bare Cu(111), reaction Hf(OtBu)4 → C16H35HfO4* + H* (by C-H scission; Hf(OtBu)4 = tetrakis(tert-butoxo)hafnium) at a full inhibitor layer of acetic acid (bound by AcOH → C2H3O2* + ½ H2; 6.7 per nm²), less one molecule per cell,, 1.48 nm² cell | r²SCAN+rVV10 (remark: the inhibitors move aside, over an unknown barrier) | Bader charge of the reacting Cu atom at the transition state 0.18 e | Bader charge of the reacting C atom at the transition state -0.20 e | Bader charge of the reacting H atom at the transition state -0.12 e